First-principles data

compound & case & method & remark & result \\
\hline
6-atom W cluster on the bare, p(2×2)-reconstructed Si(100) surface with buckled dimers & most stable structure located, not reacted with the substrate & r²SCAN+rVV10 & this method missed its lab check; an atom lies within the surface; rests on an intact structure that is metastable against reacting with the surface & formation energy per metal atom (reference: bulk metal) 1.77 eV; binding energy per atom relative to free atoms (positive = bound) 6.59 eV; E$_{frag}$ (4 + 2 atoms, fragments adsorbed) 1.91 eV; E$_{frag}$ (3 + 3 atoms, fragments adsorbed) 2.79 eV \\
Ru_2 cluster on α-cristobalite SiO$_{2}$(101) functionalized with F at 4.9 per nm² & most stable structure located, not reacted with the substrate & rev-vdW-DF2 & the same calculation in r2SCAN+rVV10 missed its lab check; rests on an intact structure that is metastable against reacting with the surface & formation energy per metal atom (reference: bulk metal) 5.03 eV; binding energy per atom relative to free atoms (positive = bound) 2.13 eV \\
2-atom Pt cluster on TiN(111) terminated by a complete O layer at the positions of the next N layer & most stable structure located, not reacted with the substrate & RPBE & the same calculation in r2SCAN+rVV10 missed its lab check; rests on an intact structure that is metastable against reacting with the surface; the heaped form may be barely stable, or a saddle; an idealized termination & formation energy per metal atom (reference: bulk metal) 2.96 eV; binding energy per atom relative to free atoms (positive = bound) 1.87 eV \\